LAK on r2SCAN geometries run on low-density amorphous InGaZnO4 (5.24 g/cm³), Zn atom (bonded to 4 O at 1.88 to 2.13 Å), defect-free, melt-quenched sample 3 (remark: such values missed their lab check; a learned potential made the glass) finished: ⁶⁷Zn C_Q = -25.1 MHz
LAK on r2SCAN geometries run on amorphous In-Zn mixed oxide with a molar In-to-Zn ratio of 1:2, Zn atom (bonded to 4 O; 2.83 Å from the defect) at interstitial H (charge -1; as H on metal; nearest metals Zn at 1.5 Å, In at 2.2 Å, Zn at 2.5 Å, In at 2.6 Å and Zn at 2.8 Å) (remark: such values missed their lab check; a learned potential made the glass; usually not the lowest form at this charge; includes a lasting rearrangement of the glass) finished: ⁶⁷Zn C_Q = 19.2 MHz
LAK on r2SCAN geometries run on a-InGaZnO (In:Ga:Zn = 4:2:3), Zn atom (bonded to 3 O and 1 H; to 4 O without the defect; 1.94 Å from the defect) at an O vacancy holding two H (charge +2; as one H on metal and a hydroxyl; the missing O was bonded to 1 In, 1 Ga and 2 Zn; nearest metals Ga at 1.8 Å, Zn at 2.1 Å, In at 2.5 Å, Zn at 2.9 Å and Zn at 3.5 Å) (remark: such values missed their lab check; a learned potential made the glass) finished: ⁶⁷Zn C_Q = -39.0 MHz
DFT-r2SCAN run on amorphous In-Ga-Zn oxide (In:Ga:Zn = 1:1:4), Zn atom (bonded to 4 O; 3.77 Å from the defect) at an O vacancy (charge +2; the missing O was bonded to 2 In, 1 Ga and 1 Zn; nearest metals In at 1.9 Å, Zn at 2.0 Å, Ga at 2.4 Å, In at 2.6 Å and Zn at 3.2 Å) (remark: such values missed their lab check; a learned potential made the glass) finished: ⁶⁷Zn C_Q = 13.0 MHz, EFG asymmetry parameter η = 0.81
DFT-r2SCAN run on a-InGaZnO (In:Ga:Zn = 5:1:6), Zn atom (bonded to 4 O at 1.88 to 2.04 Å), defect-free, melt-quenched sample 1 (remark: such values missed their lab check; a learned potential made the glass; the sign means little, as η is near 1) finished: ⁶⁷Zn C_Q = -19.8 MHz, EFG asymmetry parameter η = 0.92
HSE06 on r2SCAN geometries run on amorphous In-Zn mixed oxide with a molar In-to-Zn ratio of 1:1, Zn atom (bonded to 4 O; 3.52 Å from the defect) at an O vacancy holding one H (charge -1; as H on metal; the missing O was bonded to 3 In and 1 Zn; nearest metals In at 1.7 Å, In at 2.3 Å, In at 2.5 Å, In at 2.5 Å and Zn at 3.5 Å) (remark: such values missed their lab check; a learned potential made the glass; it may ionize in a larger cell; metals trap two of the electrons, and in HSE06 such forms are almost never as stable as charge +1) finished: ⁶⁷Zn C_Q = 24.8 MHz
HSE06 on r2SCAN geometries run on a-InGaZnO (In:Ga:Zn = 2:1:1), Zn atom (bonded to 5 O; to 4 O without the defect; 3.73 Å from the defect) at interstitial H (charge -1; as a hydroxyl; nearest metals Ga at 2.5 Å, Ga at 2.6 Å, In at 2.7 Å, In at 2.7 Å and In at 2.8 Å) (remark: such values missed their lab check; a learned potential made the glass; metals trap two of the electrons, and in HSE06 such forms are almost never as stable as charge +1; includes a lasting rearrangement of the glass) finished: ⁶⁷Zn C_Q = 18.5 MHz
DFT-r2SCAN run on amorphous In-Ga-Zn oxide (In:Ga:Zn = 1:3:6), Zn atom (bonded to 4 O at 1.89 to 2.03 Å) (the higher in coupling of 2 such), defect-free, quenched sample 3 (remark: such values missed their lab check; a learned potential made the glass) finished: ⁶⁷Zn C_Q = -19.4 MHz, EFG asymmetry parameter η = 0.27
LAK on r2SCAN geometries run on amorphous In-Zn mixed oxide with a molar In-to-Zn ratio of 1:3, Zn atom (bonded to 4 O at 1.95 to 2.11 Å), defect-free, melt-quenched sample 1 (remark: such values missed their lab check; a learned potential made the glass) finished: ⁶⁷Zn C_Q = 17.0 MHz
DFT-r2SCAN run on amorphous Ga-Zn mixed oxide with a molar Ga-to-Zn ratio of 5:1, Zn atom (bonded to 4 O at 2.01 to 2.15 Å), defect-free, melt-quenched sample 1 (remark: such values missed their lab check; a learned potential made the glass; the sign means little, as η is near 1) finished: ⁶⁷Zn C_Q = 15.5 MHz, EFG asymmetry parameter η = 1
HSE06 on r2SCAN geometries run on a-InGaZnO (In:Ga:Zn = 5:1:3), Zn atom (bonded to 4 O; to 5 O without the defect; 2.24 Å from the defect) at an O vacancy (charge 0; the missing O was bonded to 2 In and 1 Zn; nearest metals In at 1.4 Å, In at 2.1 Å, Zn at 2.2 Å, In at 3.2 Å and Zn at 3.3 Å) (remark: such values missed their lab check; a learned potential made the glass) finished: ⁶⁷Zn C_Q = -26.4 MHz
DFT-r2SCAN run on a-InGaZnO (In:Ga:Zn = 1:2:1), Zn atom (bonded to 4 O; 3.49 Å from the defect) at interstitial H (charge +1; as a hydroxyl; nearest metals Ga at 2.4 Å, Ga at 2.4 Å, Ga at 2.7 Å, Ga at 2.8 Å and Ga at 3.2 Å) (remark: such values missed their lab check; a learned potential made the glass; includes a lasting rearrangement of the glass) finished: ⁶⁷Zn C_Q = 27.5 MHz, EFG asymmetry parameter η = 0.31
HSE06 on r2SCAN geometries run on amorphous In-Zn mixed oxide with a molar In-to-Zn ratio of 1:5, Zn atom (bonded to 4 O; 2.28 Å from the defect) at interstitial H (charge -1; as H on metal; nearest metals Zn at 1.7 Å, Zn at 1.9 Å, Zn at 2.3 Å, Zn at 2.6 Å and Zn at 3.1 Å) (remark: such values missed their lab check; a learned potential made the glass; usually not the lowest form at this charge) finished: ⁶⁷Zn C_Q = 12.8 MHz
HSE06 on r2SCAN geometries run on amorphous In-Ga-Zn oxide (In:Ga:Zn = 3:1:1), Zn atom (bonded to 4 O; 3.40 Å from the defect) at interstitial H (charge -1; as H on metal; nearest metals In at 1.9 Å, In at 2.0 Å, In at 2.7 Å, Zn at 2.9 Å and In at 3.2 Å) (remark: such values missed their lab check; a learned potential made the glass; usually not the lowest form at this charge; includes a lasting rearrangement of the glass) finished: ⁶⁷Zn C_Q = 32.5 MHz
DFT-r2SCAN run on amorphous In-Ga-Zn oxide (In:Ga:Zn = 2:2:1), Zn atom (bonded to 4 O at 1.91 to 2.08 Å) (the 3rd highest in coupling of 3 such), defect-free, quenched sample 1 (remark: such values missed their lab check; a learned potential made the glass) finished: ⁶⁷Zn C_Q = -23.0 MHz, EFG asymmetry parameter η = 0.35
DFT-r2SCAN run on amorphous In-Ga-Zn oxide (In:Ga:Zn = 1:4:1), Zn atom (bonded to 5 O; 3.76 Å from the defect) at interstitial H (charge +1; as a hydroxyl; nearest metals Ga at 2.5 Å, In at 2.7 Å, Ga at 2.8 Å, In at 3.1 Å and Ga at 3.2 Å) (remark: such values missed their lab check; a learned potential made the glass; the sign means little, as η is near 1) finished: ⁶⁷Zn C_Q = -25.8 MHz, EFG asymmetry parameter η = 0.98